Computed values

* RuCp2 adsorbed on amorphous SiO2 with 2.1 OSiMe3 and 2.1 OH per nm², undissociated, 0.69 molecules/nm²: r2SCAN+rVV10 (remark: not checked against measurements; distant slab atoms move, so it may depend on the cell's size; one small patch, and a learned potential made the glass; the surface is metastable, as it has a lower form) adsorption energy (negative if bound) -0.89 eV